Simulation summary

HfTaPd10 [C2/m] by optB86b-vdW (remark: doubtful: it includes the strain energy of another functional's geometry) => energy of mixing from TaPd5 and HfPd5 in the Cmmm structure -2.280 meV/atom